Calculations on hexagonal CaCu6Ga4 (P-6m2) with r²SCAN yield a mean Bader basin volume (Ca) of 13.6 Å³, a mean Bader basin volume (Cu) of 14.4 Å³ and a mean Bader basin volume (Ga) of 15.9 Å³.
With r²SCAN, we obtain for Cd3O2(SO4) (P-1) a field gradient Vzz (S) of 0.54 ×10²¹ V/m², a field gradient's asymmetry (S) of 0.93, a quadrupole coupling size (S) of 0.902 MHz and a highest NQR line (S) of 0.512 MHz.
Calculations on orthorhombic Sr2ScGaO5 (Ima2) with r²SCAN yield a quadrupole coupling size (Sc) of 33.8 MHz, a highest NQR line (Sc) of 7.17 MHz, a field gradient Vzz (Ga) of -8.24 ×10²¹ V/m², a field gradient's asymmetry (Ga) of 0.18, a quadrupole coupling size (Ga) of 34.1 MHz and a highest NQR line (Ga) of 17.1 MHz.
With r2SCAN+U, we obtain for cubic Ba2FeCmO6 (Fm-3m) a sizes of spin moments (with spin-orbit coupling, Fe) of 3.71 μB, a sizes of spin moments (with spin-orbit coupling, Cm) of 5.30 μB and a net spin moment (with spin-orbit coupling) of 9.83 μB per formula unit.
Calculations on orthorhombic SrCrPu2N4 (Cmcm) with r²SCAN yield a sizes of spin moments (with spin-orbit coupling, Cr) of 1.98 μB, a sizes of spin moments (with spin-orbit coupling, Pu) of 3.88 μB, a sizes of spin moments (with spin-orbit coupling, N) of 0.18 μB and a net spin moment (with spin-orbit coupling) of 11.67 μB per formula unit.
With r2SCAN+rVV10, we obtain for orthorhombic CeCl2F2 (Cmmm) a formation energy of -3.09 eV/atom.
With HSE06, we obtain for monoclinic Bi(IO3)3 (P21/c) a calculated least direct gap of 4.25 eV, a calculated band gap with spin-orbit coupling of 3.90 eV and a calculated least direct gap with spin-orbit coupling of 3.90 eV.
With r²SCAN, we obtain for tetragonal Sr2CuZn3Ge4 (P-4m2) an electrons per atom (filled shells, Ge 4p) of 3.7 and a band centre from the Fermi level (filled shells, Ge 4p) of -2.74 eV.